Calculated properties

1. Ag$_{3}$B (P6$_{3}$22, hexagonal), on the lattice of Pd3B: r2SCAN meta-GGA electronic density of states near the Fermi level (within about 0.2 eV) 0.165 states/eV per atom